First-principles data

| Compound | Space group | Case | Theory | Remark | Result | measured |
|---|---|---|---|---|---|---|
| TaBaS3 | P63/mmc | - | PBE | doubtful | density of states within about 0.4 eV of the Fermi level 0.270 states/eV per atom | - |
| In2S2Se | C2 | (100) surface, 14.8 Å film | PBEsol+D3(BJ) | - | ionization energy 5.93 eV | - |
| SnGeSb4Se8 | Cm | - | PET-OMat-S+D3(BJ) (machine-learned potential) | - | lowest optical phonon at the zone centre (negative if imaginary) 34.63 cm⁻¹ | - |
| LuLa3O6 | Cm | - | MACE-MPA-0 (machine-learned potential) | - | volume 15.8 Å³ per atom | - |
| Al2InSb3 (100) | I-4m2 | 11.1 Å thick layer | r2SCAN | - | ionization energy 4.93 eV | - |
| TiHfS2Se2 | P2/m | free-standing 2D crystal, 3L | r2SCAN+rVV10 | - | ionization energy 5.88 eV | - |
| Si5C3Sn2 | Imm2 | - | PBEsol | - | density of states within about 0.4 eV of the Fermi level 0.302 states/eV per atom | - |
| arsenic tritelluride (As2Te3) | C2/m | neutral As-on-Te antisite defect (As_Te) (site 3 of 3), cell size N_atoms = 30 | r2SCAN+D3(BJ)-ATM | - | calculated widest gap near the Fermi level 0.502 eV | undoped As2Te3 (monoclinic, C2/m): band gap 1.0 eV (0 K) |